Task: estimate the PBEsol result for Tl<sub>5</sub>Ga<sub>3</sub> intermetallic in #12.
Answer: Tl-site bond length averaged over the 12 nearest neighbours 3.279 Å